{"compound": "FePt3Co2", "space_group": "Pmmm", "method": "MACE-MPA-0 (machine-learned potential)", "remark": "without LO-TO splitting", "top zone-centre optical mode [1/cm]": 210}
{"compound": "Ga3Al", "space_group": "I4/mmm", "system": "at 8 GPa", "method": "LDA", "electronic density of states near the Fermi level (within about 0.2 eV) [states/eV per atom]": 0.377, "Fermi-surface average of v_F [10⁵ m/s]": 15.08}
{"compound": "InAl2As3", "space_group": "P3m1", "system": "-1% biaxial strain in the (0001) plane", "method": "GFN1-xTB (tight binding)", "V/N [A^3/atom]": 22.9}
{"compound": "NaBaBi", "space_group": "P-62m", "system": "+2.25% biaxial strain in the (0001) plane, other dimensions held", "method": "HSE06@PBE", "calculated min. direct gap [eV]": 0.772}